First-principles data

monoclinic ordered PtNiGe0.5Si1.5 [Pm, monoclinic], -1.6% biaxial strain in the (010) plane
functional: PBEsol
a-axis length: 5.313 angstrom
lattice constant b: 3.585 angstrom
lattice constant c: 5.708 angstrom
density ρ: 10.15 g/cm^3
average nearest-neighbor distance: 2.365 angstrom
distance from nickel to the closest atom in its first coordination shell: 2.350 angstrom